Ga5As4Sb in I-4, neutral As interstitial, 40-atom cell, from the pure elements / MACE-MPA-0 (machine-learned potential) / formation energy 2.45 eV
TiZnIn2 in P4/mmm, Cu substituting for Zn, 1 in 8 / GAM (remark: doubtful: it includes the strain energy of another functional's geometry) / substitution energy -0.11 eV
tetragonal Al<sub>3</sub>NiPtRu in P4mm, Zn on the Pt site (ZnPt), 1/4 substitution / HSE06 hybrid DFT / density of states within about 0.4 eV of the Fermi level 0.233 states/eV per atom
cubic ordered Ta<sub>0.5</sub>Nb<sub>0.5</sub>W (110) surface in Fm-3m, film 9.1 angstroms in thickness / HISS / computed band gap 0.00 eV
Nd2Bi3SbO8I2 in I4mm / DFT (PBEsol) / density of states within about 0.4 eV of the Fermi level 0.604 states/eV per atom / spin polarisation near the Fermi level 97.87 % / largest spin moment on one atom 2.801 μB / energy of mixing from NdBi2O4I and NdSb2O4I in the P4/mmm structure -6.678 meV/atom
monoclinic Ba<sub>2</sub>GeNAs (010) surface in P2<sub>1</sub>/m, film 8.4 angstroms in thickness / HSE06 hybrid DFT / computed smallest direct gap 0.905 eV
tetragonal AgSr<sub>4</sub> (001) surface in I4/m, film 4.0 angstroms in thickness / r²SCAN+D3(BJ) (remark: doubtful) / work function 2.62 eV
orthorhombic Al<sub>2</sub>GaAs<sub>3</sub> (010) surface in Pmn2<sub>1</sub>, film 12.1 angstroms in thickness / PBEsol+D3(BJ) (remark: doubtful: it includes the strain energy of another functional's geometry) / surface energy 1.06 J/m²
monoclinic GaScO<sub>3</sub> (001) surface in C2/c, film 5.3 angstroms in thickness / HISS / electron affinity 2.51 eV
trigonal SnPdF<sub>6</sub> in P-31c / DFT (PBEsol) (remark: doubtful: the average over energy may be far from the value at the Fermi level itself, and can even change the other way) / density of states within about 0.4 eV of the Fermi level 0.595 states/eV per atom
trigonal ZnRh<sub>2</sub>Y<sub>3</sub>Mg<sub>3</sub> in P31m, Lu on the Y site (LuY), 1/9 substitution / DFT (PBEsol) / substitution energy 0.07 eV
orthorhombic Pd<sub>4</sub>MoNb (110) surface in Pmmm, film 9.0 angstroms in thickness / r2SCAN meta-GGA / density of states within about 0.2 eV of the Fermi level 0.819 states/eV per atom